Calculated properties

Task: estimate the DFT-LDA result for Si-doped tetragonal Hf0.5Zr0.5O2 (P42/nmc) with 6.25% of the cation sites substituted (polar-phase (001) in-plane lattice, ε∥ = 0%, this phase in its lowest-energy epitaxial orientation, single quasirandom Hf15Zr15Si2O64 supercell) (remark: the same calculation in r2SCAN+rVV10 missed its lab check; the monoclinic phase is strongly distorted; the tetragonal cell is distorted, and is tetragonal only on average).
Answer: E − E(monoclinic film) -8.5 meV per formula unit